the 8-formula-unit BaTiO3 perovskite supercell with 1 Ca substituted for Ba (R3m, stress-free) was studied in HSE06 on r²SCAN+rVV10 geometries (remark: not checked against measurements; functionals give different space groups), where its calculated band gap equals 3.83 eV.
wurtzite MgO with 1 Be for Mg in 16 formula units (stress-free, space group Pm) was studied in HSE06 on r²SCAN+rVV10 geometries (remark: not checked against measurements; the wurtzite cell's phonons weren't tested), where its calculated band gap equals 5.01 eV.
wurtzite Al0.75Sc0.25N with Ti on 12.5% of the cation sites and compensating vacancies on 4.17% of the cation sites (stress-free, one quasi-random Al28Sc12Ti6N48 cell, uniform polarization reversal through the layered hexagonal structure) was studied in HSE06 on r²SCAN+rVV10 geometries, where its calculated band gap (at the transition state) equals 2.79 eV.
antipolar Pbca-HfO2 with 3.12% of the host cations replaced by indium and 3.12% by tantalum (fully relaxed Hf30InTaO64 supercell, one special quasi-random structure) was studied in r²SCAN+rVV10 (remark: not checked against measurements), where its calculated band gap (counting any defect levels) equals 4.28 eV.
Co-doped monoclinic HfO2 (P21/c) with Co on 3.12% of cation sites and charge-compensating vacancies on 1.56% of O sites (fully relaxed Hf31CoO63 supercell, one special quasi-random structure) was studied in HSE06 on r²SCAN+rVV10 geometries (remark: not checked against measurements), where its calculated band gap (counting any defect levels) equals 4.53 eV.
Within DFT-LDA, ZnO with 50% cation-site Mg doping in the layered-hexagonal (h-BN-type) phase, layers held planar (in-plane lattice fixed to that of wurtzite (0001) at -3% biaxial strain, one Zn24Mg24O48 special quasirandom structure) (remark: the same calculation in HSE06 missed its lab check) is found to have a calculated band gap (counting any defect levels) of 1.74 eV.
Within HSE06 on r²SCAN+rVV10 geometries, Al0.67Sc0.33N with 16.7% cation-site Ga doping in the layered-hexagonal (h-BN-type) phase, layers held planar (in-plane lattice fixed to that of wurtzite (0001) at -1% biaxial strain, one Al24Sc16Ga8N48 special quasirandom structure) (remark: this method missed its lab check) is found to have a calculated band gap (counting any defect levels) of 2.77 eV.
Within r2SCAN meta-GGA, cubic zinc-blende AlN with 4.17% of the cations substituted by Ca and 2.08% by Ta (fully relaxed Al45Ca2TaN48 supercell, one special quasi-random structure) (remark: the same calculation in HSE06 missed its lab check) is found to have a calculated band gap (counting any defect levels) of 2.32 eV.